Calculated properties

## Si3Ge (P-4m2) with Ti on 2.08% of the Si sites (7.5×10²⁰ cm⁻³), ordered alloy, periodic array of neutral dopants, site beside 2 Si and 2 Ge, at the undoped r2SCAN lattice, no spin-orbit coupling
LAK on r2SCAN geometries results
remark: not checked against measurements
mean position above Ev of the Ti d level in the conduction band: 1.48 eV
bottom of the Ti d level in the conduction band, measured from the valence band maximum: 1.01 eV
E_top − E_VBM for the Ti d level in the conduction band: 2.61 eV
occupied fraction of the conduction-band titanium d level: 0.0 %
dopant (Ti) contribution to the Ti d level within the conduction band (CB): 57 %